Sc8N7 (No. 225), neutral missing nitrogen atom
functional: r2SCAN meta-GGA
vacancy-induced change in total magnetic moment: 0.00 μB